HSEsol predicts that CaAgP (calcium silver phosphide) (P6̄2m, no. 189) (remark: doubtful: the step to a band edge, which was taken from another method's bands, may not hold here) has a calculated band gap of 0.00 eV.
PET-OMAD-S (machine-learned potential) predicts that Te at the Sb position in Al₅As₃Sb₂ (C2, no. 5) (1 in 6) has a substitution energy of -0.41 eV.
r²SCAN gives B₉GeAl₂Sb₁₂ (P3m1, no. 156) (middle pair) (remark: doubtful: it includes the strain energy of another functional's geometry) an interaction energy of the pair (negative for attraction) of -0.904 eV.
GGA-PBEsol gives the Cu-Au-Zn compound Cu₅Au₄Zn₃ (P321, no. 150) a density of states within about 0.4 eV of the Fermi level of 0.300 states/eV per atom.
GGA-PBE predicts that niobium monocarbide (P6₃/mmc, no. 194) has a lattice constant a of 3.113 Å, a lattice constant c of 5.355 Å, a density of 7.751 g/cm³, a mean distance to the nearest neighbour of 2.241 Å and a mean distance from C to its 6 nearest neighbours of 2.241 Å. When NbC (face-centred cubic, Fm-3m) is measured, the density is 7.82 g/cm³.
r²SCAN predicts that the (0001) surface plane of α-gallium(III) oxide (4.5 Å film) has a mean distance to the nearest neighbour of 1.825 Å, a distance between the film's outermost nuclei of 2.831 Å and a shortest distance between two atoms of 1.788 Å.
SevenNet-0 (machine-learned potential) predicts that IrRuNi2Cu4Al8 (Immm) has an energy of formation of -0.54 eV per atom.
PET-MAD-S 1.6 (machine-learned potential) predicts that the (100) surface plane of TiTaS₂ (titanium tantalum sulfide) (Imm2, no. 44) (9.8 Å film) has a surface energy of 1.48 J/m².